First-principles data

Compound	Space group	System	Functional	Remark	Ionization potential [eV]
Sr₂InNbO₆(010)	P2₁/c, #14	5.8-Å-thick slab	HSE06	-	5.9
NaCaP(110)	F4̄3m, #216	4.7-Å-thick slab	r2SCAN+D3(BJ)	-	3.7
TlHfSe₂Cl(001)	P2₁/m, #11	8.5-Å-thick slab	N12	-	5.5
RbCaSb(100)	P4/nmm, #129	10.7-Å-thick slab	PBEsol	-	3.3
RbI₃(001)	Pnma, #62	14.7-Å-thick slab	r2SCAN	-	6.3
Cs2ScCoBr6	P-3m1	(10-10) surface, 6.6 Å film	LDA	-	3.2
Mg₃ZnO₄(100)	P4/nmm, #129	6.0-Å-thick slab	HISS	-	6.0
ZrTe₂(010)	C2/m, #12	3.9-Å-thick slab	r2SCAN	-	5.2
CdCl₂	R3̄m, #166	sheet, layer count 1	PBEsol+D3(BJ)	-	8.0
CdZn2SSe2	I-4m2	(100) surface, 8.0 Å film	HSE06	-	6.2
Sr₂Bi₂O₂Se₃(010)	C2/m, #12	4.1-Å-thick slab	rev-vdW-DF2	-	5.2
RbBS₃(001)	P2₁/c, #14	8.4-Å-thick slab	HSE06	-	5.4
CdHgSSe	P3m1	(11-20) surface, 10.6 Å film	PBEsol	-	5.6
Si₃C₂Ge(100)	Pmn2₁, #31	9.3-Å-thick slab	PBEsol	-	5.0
In₄GaAs₅(100)	I4̄, #82	9.5-Å-thick slab	PBEsol	-	4.7
Cs₂SnBr₄I₂(101)	I4/mmm, #139	12.8-Å-thick slab	HSE12	-	6.9
RbTlZn₂Sb₂(112̄0)	P3̄m1, #164	9.0-Å-thick slab	MS-B86bl	-	3.7
MgCd₃Zn₂S₆(101̄0)	P31m, #157	12.0-Å-thick slab	HSE06	-	6.8
Mg₂Pb₂Se₃Te(010)	P1, #1	10.4-Å-thick slab	r2SCAN	doubtful: the cell's symmetry or starting geometry may have kept it from a lower structure	5.0
CaMgF4	C2/c	(110) surface, 9.6 Å film	HISS	-	9.7
Tl3Cd2I7	Pbam	(010) surface, 7.4 Å film	HSE06	-	6.3
Al₄NP₃(112̄0)	R3m, #160	7.4-Å-thick slab	HISS	-	6.5
BaPdO₃(100)	C2/m, #12	19.5-Å-thick slab	PBEsol	-	3.8
YGaN₂(112̄0)	P3m1, #156	5.3-Å-thick slab	HSEsol	-	4.4